crystal  functional  normal stiffness [GPa/nm]  shear stiffness [GPa/nm]  gap between the layers' outermost nuclei [Å]
two-layer Li₂WSe₄  r2SCAN+rVV10  30.2  20.2  2.35